Calculated properties

With r²SCAN, we obtain for trigonal O₆RaSnTe [P312, no. 149] a number of electrons in occupied 5p states per Te atom of 1.3, a DOS-weighted average of E − E_VBM over occupied Te 5p states of -4.59 eV, a number of electrons in occupied 2p states per O atom of 5.1 and a DOS-weighted average of E − E_VBM over occupied O 2p states of -1.84 eV.
With r²SCAN, we obtain for monoclinic Al₃Hf₂Si₂ [C2/m, no. 12] a mean net atomic charge of Hf from Bader analysis of 1.27 e, a mean net atomic charge of Al from Bader analysis of 0.57 e and a mean net atomic charge of Si from Bader analysis of -2.13 e.
Calculations on orthorhombic Co₂FeHf₂ [Immm, no. 71] with r²SCAN yield a maximum spin moment within an atomic sphere of 2.73 μB.
With r²SCAN, we obtain for orthorhombic Cu₂MgSi [Cmcm, no. 63] an orbital-resolved DOS at EF for Cu 3d (eV⁻¹ per Cu atom) of 0.12 and an orbital-resolved DOS at EF for Si 3p (eV⁻¹ per Si atom) of 0.45.
With r²SCAN, we obtain for rhombohedral AuCoPd₂ [R3̄m, no. 166] a Js of 0.51 T and a spin polarization P at the Fermi energy of -67 %.
With r²SCAN, we obtain for Sc3RuGa3Ge2 [P-62m] an absolute value of the nuclear quadrupole coupling constant of ruthenium of 31.0 MHz, a frequency of the uppermost Ru NQR line of 9.31 MHz, an electric field gradient (EFG) Vzz at gallium nuclei of -10.9 ×10²¹ V/m², an electric field gradient asymmetry η at the gallium nucleus of 0.35, an absolute value of the nuclear quadrupole coupling constant of gallium of 45.1 MHz and a frequency of the uppermost Ga NQR line of 23.0 MHz.
Calculations on monoclinic N₃S₃Sc₂Ti₄ [C2/c, no. 15] with HSE06 yield a computed band gap of 0.00 eV.
Calculations on SrAg2GaSn [Imm2] with r²SCAN yield a number of electrons in occupied 4d states per Ag atom of 9.8, an occupied Ag 4d band center relative to the Fermi level of -5.10 eV, a number of electrons in occupied 4s states per Ga atom of 1.4, an occupied Ga 4s band center relative to the Fermi level of -6.43 eV, a number of electrons in occupied 4p states per Ga atom of 2.7 and an occupied Ga 4p band center relative to the Fermi level of -2.61 eV.
With r²SCAN, we obtain for La3Rh9B2As [P-3m1] a shear modulus of 23.6 GPa, a Young modulus of 67.4 GPa, a Poisson's ratio of 0.43, a density of 9.57 g/cc, an incompressibility K of 162 GPa and a Ranganathan–Ostoja-Starzewski anisotropy index of 31.
With r²SCAN shifted to the HSE06 gap, we obtain for monoclinic F₈SnZn₃ [Cm, no. 8] a 589 nm refractive index for polarization 10° off the c-axis of 1.55, a refractive index n along [010] at λ = 589 nm of 1.57 and a refractive index at 589 nm for light polarized at 18° to a of 1.59.
Calculations on LaIrPdSn2 [P4/nmm] with r²SCAN yield a DOS(EF) (with SOC) of 0.60 per eV per atom.
With r²SCAN+rVV10, we obtain for monoclinic K₂RbS₄U [P2/m, no. 10] a modulus of the U atomic spin moment with SO coupling of 1.06 μB.